Pt2SeTe3 (P-1) by PBEsol => V/N 23 Å^3/atom
CsScBr2Cl (P4/mmm), +1.5% biaxial strain in the (110) plane by r2SCAN => calculated band gap 0.0 eV